Crystal  Symmetry  Functional  Result
TlMgScCl6  P-31c  r2SCAN+rVV10  stiffness coefficient c$_{11}$ 48.9 GPa; stiffness coefficient c$_{12}$ 23.4 GPa; stiffness coefficient c$_{13}$ 17.4 GPa; stiffness coefficient c$_{33}$ 19.3 GPa; stiffness coefficient c$_{44}$ 10.4 GPa; stiffness coefficient c$_{15}$ 5.9 GPa
CaPdPtGe$_2$  P4/nmm, no. 129  DFT-r2SCAN  absolute value of eQV_zz/h at the palladium nucleus 71.5 MHz; highest Pd NQR frequency 21.5 MHz
LuPtAl  Pnma, no. 62  DFT-r2SCAN  mean Lu Bader volume 14.5 Å^3; mean Pt Bader volume 33.1 Å^3; mean Al Bader volume 8.5 Å^3
MgInSn$_3$  Ama2, no. 40  DFT-HSE06  theoretical E$_g$ 0.00 eV
lanthanum(III) molybdate (La$_2$Mo$_3$O$_{12}$)  P-42$_1$m, no. 113  r2SCAN with spin–orbit coupling  hole-band spin splitting 0.00 meV; spin-orbit-induced spin splitting in the conduction band 0.00 meV
Na$_2$LuMoO$_4$(PO$_4$)  Ibca, no. 73  DFT-r2SCAN  occupation n_5d per Lu atom 1.2; occupied Lu 5d band centre relative to the VBM -3.01 eV; occupation n_4f per Lu atom 14; occupied Lu 4f band centre relative to the VBM -1.30 eV; occupation n_4d per Mo atom 3.4; occupied Mo 4d band centre relative to the VBM -3.33 eV
Ca6Ir5Al7  P63/mcm  DFT-r2SCAN  occupation n_5d per Ir atom 8.4; iridium 5d band centre (filled states only, Fermi level at zero) -2.48 eV; occupation n_3p per Al atom 2.5; aluminum 3p band centre (filled states only, Fermi level at zero) -2.90 eV
scandium(III) selenide (Sc$_2$Se$_3$)  Immm, no. 71  DFT-r2SCAN  stiffness coefficient c$_{11}$ 125 GPa; stiffness coefficient c$_{12}$ 24.6 GPa; stiffness coefficient c$_{13}$ 24.3 GPa; stiffness coefficient c$_{22}$ 151 GPa; stiffness coefficient c$_{23}$ 24.9 GPa; stiffness coefficient c$_{33}$ 69.4 GPa
BaMg$_2$RhIn  P4/mmm, no. 123  DFT-r2SCAN  optical absorption per unit volume of a small spherical particle in water between 400 and 700 nm 14 μm²/μm³; optical absorption per unit volume of a small spherical particle in water between 700 and 1350 nm 8.8 μm²/μm³
SrCaAl$_2$Si$_2$N$_6$  P1, no. 1  DFT-r2SCAN  ΔE(VB1–VB2) 0.66 eV
C$_8$H$_3$Br$_2$NO$_2$  P-1, no. 2  r2SCAN+rVV10  theoretical E$_g$ 2.52 eV
SrAgCrTe$_3$  P2$_1$/m, no. 11  r2SCAN+rVV10  Néel temperature T$_N$ 123 K; T$_{MFA}$ 329 K; θ$_{CW}$ 304 K; magnon bandwidth 90 meV; highest magnon speed 5.9 km/s; minimum magnon velocity v$_{min}$ 1.4 km/s
Sc$_3$ZrCo$_8$  R3m, no. 160  DFT-r2SCAN  net spin moment 0.67 Bohr magnetons per atom
Re$_3$Te$_4$Cl  P-1, no. 2  r2SCAN+rVV10  theoretical E$_g$ 0.61 eV
yttrium dititanate (Y$_2$Ti$_2$O$_7$)  P2$_1$, no. 4  DFT-r2SCAN  E$_g$ (r2SCAN, no SOC) 3.54 eV
La$_7$GeN$_5$  Cmcm, no. 63  DFT-r2SCAN  occupation n_4p per Ge atom 2.9; germanium 4p band centre (filled states only, Fermi level at zero) -1.55 eV; occupation n_2p per N atom 4.0; nitrogen 2p band centre (filled states only, Fermi level at zero) -2.67 eV